Calculated properties

r²SCAN molecular dynamics predicts that the recoil ejection of TiO2 from the surface of clean TiN(100) surface after addition of 5.6 O/nm² (kick along the outward normal to the group TiO2 as a whole with ligands that it shared with its neighbours, which has 2 Ti-N and 2 O-Ti bonds to the surface and whose Ti lies 1.04 Å below the highest atom, 0.71 nm² cell at 0 K, one trajectory after a recoil of 16.89 eV) has a maximum magnitude of the restoring force acting on the outgoing TiO2 of 7.74 eV/Å, a TiO2 height relative to its initial position at maximum force of 0.610 angstrom, an emission angle θ with respect to the surface normal as the TiO2 comes clear of 1 °, a parallel kinetic energy E_∥ of TiO2 on clearing the surface of 0.00 eV, a kinetic energy of the TiO2 group about its centre of mass as it comes free of 0.85 eV and a total kinetic energy of the slab atoms at the moment the TiO2 comes clear of 1.32 eV.